Computed values

At the r2SCAN+rVV10 level, polar orthorhombic (Pca21) Hf<sub>0.5</sub>Zr<sub>0.5</sub>O<sub>2</sub> with Ba on 3.12% of the cation sites and Ta on 6.25% of the cation sites (stress-free, one quasi-random Zr15Hf14Ta2BaO64 cell) shows a volume/cation of 33.85 Å3 and an average anion off-centring along the polar direction, relative to the fluorite sites of 0.292 Å.